Simulation summary

At the r2SCAN+rVV10 level, single Cd atom on suspended single-layer 1H-MoSe2 with one V_Se in the top face (adsorbed from above) (remark: this method missed its lab check) shows a height above the mid-plane of the sheet of 2.00 Å.